Computed values

WC predicts that NiPdZn2As2 (P-4m2, no. 115) (+1.5% uniaxial strain along [100]) has a density of states within about 0.2 eV of the Fermi level of 0.340 states/eV per atom, an energy relative to the unstrained cell of 0.316 meV/atom and a uniaxial stress, positive in tension of 0.797 GPa. WC predicts that SnGe5C2 (Cmm2, no. 35) (at 8 GPa) has a density of states within about 0.2 eV of the Fermi level of 0.186 states/eV per atom.